Crystal & Space group & System & Theory & Remark & Density of states within about 0.4 eV of the Fermi level [states/eV per atom] \\
\hline
Hf3ZrC2Sn2 & P3m1 & neutral Zr-on-Hf antisite (site 2 of 3), 32-atom cell & r²SCAN+SOC & - & 0.347 \\
Sn2Ge9Si & Cm & - & GGA-PBEsol & doubtful: it relaxed to a cell whose proportions differ from the given one's by over 8% & 0.077 \\